| Formula | Symmetry | System | Method | Remark | Result |
|---|---|---|---|---|---|
| wurtzite aluminum nitride | P6₃mc, hexagonal | point defect Ru(Al), charge -2, spin 3/2, about C3v symmetry, nucleus: N with 3 Al at 1.81 to 1.82 Å and 1 Ru at 2.21 Å, 2.21 Å from the atom with the most spin, mean of 3 alike | PBEsol on HSE06 geometries | - | ¹⁴N Fermi contact hyperfine constant 3.44 MHz; ¹⁴N dipolar HFCC A_dip (A∥ = A_iso + 2A_dip) 0.81 MHz; ¹⁴N quadrupole coupling constant e²qQ/h 0.92 MHz; atomic spin population (Voronoi partitioning) 0.120 electrons |
| wurtzite gallium(III) nitride | - | Mn(Ga)–Fᵢ, charge +1, spin 1, about Cs symmetry, nucleus: N with 1 Mn at 1.90 Å and 3 Ga at 1.97 to 2.10 Å, 1.9 Å from the atom with the most spin, mean of 2 alike | PBEsol on HSE06 geometries | may be spin-contaminated | ¹⁴N Fermi contact hyperfine constant -0.98 MHz; ¹⁴N dipolar HFCC A_dip (A∥ = A_iso + 2A_dip) -1.78 MHz; ¹⁴N quadrupole coupling constant e²qQ/h 1.67 MHz; atomic spin population (Voronoi partitioning) -0.036 electrons |
| BN | F-43m | O on N's site next to a vacancy of B, charge -1, spin 1/2, about Cs symmetry, nucleus: N with 3 B at 1.47 to 1.49 Å, 2.74 Å from the atom with the most spin, mean of 2 alike | r2SCAN on HSE06 geometries | in a test radical the isotropic part was over 25% off the all-electron value | ¹⁴N Fermi contact hyperfine constant 13.8 MHz; ¹⁴N dipolar HFCC A_dip (A∥ = A_iso + 2A_dip) 6.20 MHz |